We ran SOGGA on h-tungstia (P6/mmm, No. 191) (+1.12% shear strain between [1-100] and [0001]) and found that its E_strain is 0.364 meV/atom and its shear stress is 0.667 GPa.
When TaNbN (Cm, No. 8) (+0.75% biaxial strain in the (001) plane) is calculated with PBEsol (remark: doubtful), the E_strain is 1.955 meV/atom.
We ran PET-OMAD-S (machine-learned potential) on HfV2C2 (R-3m, No. 166) (+3% uniaxial strain along [11-20], other dimensions held) and found that its E_strain is 12.48 meV/atom and its uniaxial stress (tension positive) is 11.44 GPa.
When Ca2ZnSb2 (C2/m) (-1% biaxial strain in the (010) plane) is calculated with HSE06, the E_strain is 1.458 meV/atom and the mean in-plane stress (negative in compression) is -0.853 GPa.
We ran PET-MAD-S 1.6 (machine-learned potential) on ordered Cd2Ge0.5Si0.5O4 (P2/m, No. 10) (+0.8% biaxial strain in the (010) plane) and found that its E_strain is 1.667 meV/atom and its mean in-plane stress (negative in compression) is 2.967 GPa.
When Bi8O8Te3S (P4/mmm, No. 123) (+4.5% shear strain between [110] and [001]) is calculated with r²SCAN, the E_strain is 1.516 meV/atom and the shear stress is 0.692 GPa.
We ran vdW-DF3-opt2 on 2H-barium nickel trioxide (+2% biaxial strain in the (11-20) plane) and found that its E_strain is 6.573 meV/atom and its mean in-plane stress (negative in compression) is 4.021 GPa.
We ran MACE-MPA-0 (machine-learned potential) on ordered W0.5Mo0.5Pd2 (P4/mmm, No. 123) (+1.5% shear strain between [001] and [110]) and found that its E_strain is 1.118 meV/atom and its shear stress is 1.548 GPa.
When B4N2PSb (Cm, No. 8) (-2% biaxial strain in the (100) plane) is calculated with r2SCAN+rVV10 (remark: doubtful), the E_strain is 11.43 meV/atom.
When ordered Mg0.25Hg0.75Se (Pc, No. 7) (+1% uniaxial strain along [001]) is calculated with PBEsol, the E_strain is 0.326 meV/atom and the uniaxial stress (tension positive) is 0.392 GPa.
We ran PBEsol on Au8Ag (I4/mmm, No. 139) (+0.5% uniaxial strain along [110]) (remark: doubtful: the k-mesh, or the interpolation on it, may be too coarse) and found that its E_strain is 0.220 meV/atom and its uniaxial stress (tension positive) is 0.791 GPa.
When K2CdSiTe4 (I-42m, No. 121) (+3% biaxial strain in the (110) plane, other dimensions held) is calculated with PET-MAD-S 1.6 (machine-learned potential), the E_strain is 9.367 meV/atom and the mean in-plane stress (negative in compression) is 1.392 GPa.
When AgNi8In3 (R3m) (+1.5% biaxial strain in the (10-10) plane, other dimensions held) is calculated with PET-OMat-S (machine-learned potential), the E_strain is 5.503 meV/atom and the mean in-plane stress (negative in compression) is 4.113 GPa.
We ran PBEsol on sodium trichloride (R-3m, No. 166) (+1% uniaxial strain along [1-100], other dimensions held) and found that its E_strain is -0.019 meV/atom and its uniaxial stress (tension positive) is 0.133 GPa.
When ordered In0.875Ga0.125P0.625Sb0.375 (R3m, No. 160) (-0.75% biaxial strain in the (0001) plane) is calculated with r²SCAN, the E_strain is 1.229 meV/atom and the mean in-plane stress (negative in compression) is -0.940 GPa.
We ran PET-MAD-S 1.6 (machine-learned potential) on cadmium tin diarsenide (Ama2, No. 40) (-1.5% biaxial strain in the (001) plane) and found that its E_strain is 2.403 meV/atom and its mean in-plane stress (negative in compression) is -0.911 GPa.
When ordered Sn0.5Ge0.5 (C2/m, No. 12) (+1.6% biaxial strain in the (001) plane) is calculated with GFN1-xTB (tight binding), the E_strain is 4.247 meV/atom and the mean in-plane stress (negative in compression) is 1.459 GPa.
When Pb5SnSe6 (P-3m1, No. 164) (+2% uniaxial strain along [0001]) is calculated with SG4, the E_strain is 1.579 meV/atom and the uniaxial stress (tension positive) is 0.935 GPa.
We ran PET-OMat-S (machine-learned potential) on Lu6Se5 (C2/m, No. 12) (+0.8% biaxial strain in the (001) plane) and found that its E_strain is 0.929 meV/atom and its mean in-plane stress (negative in compression) is 0.777 GPa.
We ran CHGNet 0.3.0 (machine-learned potential) on Cr2Co3Sn2 (R3m, No. 160) (+2% biaxial strain in the (0001) plane) and found that its E_strain is 5.516 meV/atom and its mean in-plane stress (negative in compression) is 3.026 GPa.
When BaPbSn2O6 (Amm2, No. 38) (-0.5% biaxial strain in the (001) plane) is calculated with PET-OMat-S (machine-learned potential), the E_strain is 0.516 meV/atom and the mean in-plane stress (negative in compression) is -1.156 GPa.
We ran PBEsol on Zn4Hg3Se3Te4 (R3m) (+2% biaxial strain in the (0001) plane) and found that its E_strain is 5.452 meV/atom and its mean in-plane stress (negative in compression) is 1.561 GPa.
We ran CHGNet 0.3.0 (machine-learned potential) on AgAlGeO4 (I-4, No. 82) (+2.4% biaxial strain in the (001) plane) and found that its E_strain is 2.916 meV/atom and its mean in-plane stress (negative in compression) is 1.321 GPa.
We ran r²SCAN on PtRhCo8 (P4/m, No. 83) (+3% biaxial strain in the (001) plane, other dimensions held) (remark: doubtful) and found that its E_strain is 23.92 meV/atom.